DFT results

A (001)-oriented surface of CuIn<sub>2</sub>Sb<sub>2</sub> in P2<sub>1</sub>/c, #14 (8.4 Å thin film) was studied in rev-vdW-DF2 (remark: doubtful), where its electronic DOS in a window of about ±0.2 eV centered on the Fermi energy equals 0.247 states/eV per atom.
In4GaTe3Se2 in R3m was studied in DFT (PBEsol), where its C<sub>44</sub> equals 21.20 GPa, its polycrystalline Poisson's ratio ν (Hill average) equals 0.337, its longitudinal acoustic velocity (polycrystalline average) equals 3.340 km/s, its polycrystalline shear wave velocity equals 1.655 km/s and its Debye temperature derived from elastic moduli equals 185.7 K.
Within HSE06 hybrid DFT, WRh<sub>2</sub>Co in Amm2, #38 is found to have an electronic DOS in a window of about ±0.4 eV centered on the Fermi energy of 0.369 states/eV per atom, a spin polarisation of the electronic states near the Fermi level of 12.97 % and a largest on-site spin moment of 2.034 Bohr magnetons.
Within r2SCAN meta-GGA, Ca<sub>4</sub>Zn<sub>4</sub>AsP<sub>3</sub>H<sub>4</sub> in Cm, #8 is found to have an average distance d<sub>avg</sub> from P to the 3 nearest atoms of 2.407 angstrom and an average distance d<sub>avg</sub> from As to the 3 nearest atoms of 2.466 angstrom.
Within r2SCAN meta-GGA, CaNi<sub>2</sub>Ga in P6<sub>3</sub>/mmc, #194 is found to have a cell volume per atom of 17.8 Å^3/atom.
Within HSE06 hybrid DFT, a (10-11) film of Cr8Ru5 (about 8 Å thick) is found to have an electronic DOS in a window of about ±0.2 eV centered on the Fermi energy of 0.722 states/eV per atom.
CrMoCN in P3m1, #156 was studied in DFT (PBEsol), where its cell volume per atom equals 9.0 Å^3/atom.
A (001)-oriented surface of Ir<sub>2</sub>Rh in I4<sub>1</sub>/amd, #141 (17.2 Å thin film) was studied in DFT-LDA, where its electronic DOS in a window of about ±0.2 eV centered on the Fermi energy equals 1.091 states/eV per atom.
A (100)-oriented surface of LaNiGa<sub>3</sub> in I-4m2, #119 (8.4 Å thin film) was studied in HSE06 hybrid DFT, where its electronic DOS in a window of about ±0.2 eV centered on the Fermi energy equals 0.311 states/eV per atom.
Within DFT (PBEsol), a (010)-oriented surface of BaCuSn in C2/m, #12 (8.7 Å thin film) is found to have a surface energy γ of 0.87 J/m^2.
DyTl in Pm-3m, #221 was studied in HSE06 hybrid DFT, where its calculated energy gap equals 0.00 eV.
Within DFT (PBEsol), Bi substituting for Te (next to 2 Sb and 1 Y) in K2YSbTe4 in P2/m (1 in 16) is found to have a calculated width of the largest electronic gap close to E<sub>F</sub> of 1.111 eV and a calculated energy gap between occupied and unoccupied states of 0.000 eV.
A neutral Sc vacancy (VSc) (next to 2 In and 10 Sc) in Sc<sub>7</sub>In in Fm-3m, #225 (supercell of 32 atoms, under scandium-rich conditions) was studied in r2SCAN meta-GGA, where its formation enthalpy equals 1.90 eV.
Within HSE06 hybrid DFT, a (0001)-oriented surface of Fe<sub>3</sub>Si in P6<sub>3</sub>/mmc, #194 (6.1 Å thin film) is found to have an electronic DOS in a window of about ±0.2 eV centered on the Fermi energy of 0.291 states/eV per atom, a spin polarisation of the electronic states near the Fermi level of -8.77 % and a largest on-site spin moment of 2.952 Bohr magnetons.
Within WC, a (100)-cut slab of Ca<sub>2</sub>Ir<sub>2</sub>In (slab thickness of about 10 Å, indexed in the ordered cell, Ca atoms nearest the surface replaced with Y) is found to have an electronic DOS in a window of about ±0.2 eV centered on the Fermi energy of 0.517 states/eV per atom.
A Sb atom occupying a Si lattice site (SbSi) in Zr<sub>2</sub>Ge<sub>3</sub>SiN<sub>8</sub> in R3m, #160 (1 out of 4) was studied in r2SCAN meta-GGA, where its ΔE<sub>sub</sub> equals 3.70 eV.
Ni<sub>3</sub>Pd<sub>3</sub>C<sub>2</sub> in C2, #5 was studied in r²SCAN+rVV10, where its electronic DOS in a window of about ±0.4 eV centered on the Fermi energy equals 0.483 states/eV per atom.
Within HSE06 hybrid DFT, As substituting for O (site 6 of 8) in LaTiNO2 in P1 (12.5% As) (remark: doubtful) is found to have a calculated width of the largest electronic gap close to E<sub>F</sub> of 0.729 eV, a net spin magnetisation per cell of 0.500 Bohr magnetons and a largest on-site spin moment of 0.208 Bohr magnetons.
Within PET-MAD-S 1.6 (machine-learned potential), RhCu<sub>4</sub>Zn<sub>5</sub> in P4/mmm, #123 is found to have a heat of formation of -0.20 eV atom⁻¹.
A Pd atom occupying a Ni lattice site (PdNi) in Zr<sub>2</sub>NiGe<sub>2</sub> in C2/m, #12 (1 out of 6) was studied in HSE06 hybrid DFT, where its electronic DOS in a window of about ±0.4 eV centered on the Fermi energy equals 0.373 states/eV per atom.
A neutral W-on-Ti antisite in TiWB2 in Amm2 (28-atom cell) was studied in r2SCAN meta-GGA, where its mean outward relaxation of the nearest neighbours around the defect equals 0.007 angstrom and its maximum atomic displacement in the host lattice equals 0.014 angstrom.
Within OFR2, a neutral Ag vacancy (VAg) (site 3 of 4) in Ag<sub>3</sub>Al in P4/mmm, #123 (supercell size: 32 atoms) is found to have an electronic DOS in a window of about ±0.4 eV centered on the Fermi energy of 0.284 states/eV per atom.
Within TM, a (001)-oriented surface of wolframite-type MgMoO<sub>4</sub> in P2/c, #13 (4.9 Å thin film) (remark: doubtful: it includes the strain energy of another functional's geometry) is found to have a surface energy γ of 0.87 J/m^2.
A neutral native Hf interstitial (Hf<sub>i</sub>) in ordered HfSe<sub>0.5</sub>Te<sub>1.5</sub> in P-3m1, #164 (pure-element reservoirs, 36-atom supercell) was studied in optB88-vdW (remark: doubtful: it includes the strain energy of another functional's geometry), where its formation enthalpy equals 0.02 eV.
Within MS-PBEl, Mg<sub>4</sub>Ag<sub>3</sub> in I4/mmm, #139 is found to have an electronic DOS in a window of about ±0.2 eV centered on the Fermi energy of 0.266 states/eV per atom.
Within r2SCAN meta-GGA, a (010)-oriented surface of La<sub>3</sub>NiSi<sub>3</sub> in Imm2, #44 (10.8 Å thin film) is found to have a ⟨d<sub>NN</sub>⟩ of 2.655 angstrom, a slab thickness between the outermost nuclei of 8.870 angstrom and a minimum atomic pair distance r<sub>min</sub> of 2.275 angstrom.
Within TM, a Sb atom occupying an Al lattice site (SbAl) in zinc-blende AlN (1 out of 27) (remark: doubtful) is found to have a net spin magnetisation per cell of 0.427 Bohr magnetons and a largest on-site spin moment of 0.046 Bohr magnetons.
Nb4GaC2P in P-6m2 was studied in HSE06 hybrid DFT, where its electronic DOS in a window of about ±0.4 eV centered on the Fermi energy equals 0.308 states/eV per atom.
Within WC, a (110)-oriented surface of Nb<sub>3</sub>Au in P4/mmm, #123 (11.9 Å thin film) is found to have an electron work function of 4.50 eV.
Within HSE06 hybrid DFT, a (001)-oriented surface of GdVO<sub>4</sub> in I4<sub>1</sub>/a, #88 (8.5 Å thin film) is found to have an E<sub>vac</sub> − E<sub>VBM</sub> of 8.24 eV.
ordered Hf<sub>0.5</sub>Ti<sub>0.5</sub>Si<sub>2</sub> in F222, #22 was studied in rVV10, where its electronic DOS in a window of about ±0.2 eV centered on the Fermi energy equals 0.343 states/eV per atom.
Within PET-OMat-S (machine-learned potential), PtGe<sub>2</sub> in Pnnm, #58 is found to have a heat of formation of -0.35 eV atom⁻¹.